Simulation summary

compound  system  method  remark  solution energy (against bulk Y) [eV]  solution energy (against a free Y atom) [eV]
extra yttrium atom in amorphous hydrogenated silicon carbide (a-SiC:H) with H content of 42%  charge state q = 0, lowest-energy site per supercell, averaged over supercells  PBEsol on r2SCAN geometries  not checked against measurements; the glass is a bond-switching model; charge or spin leaves the guest in some cells  0.70  -3.91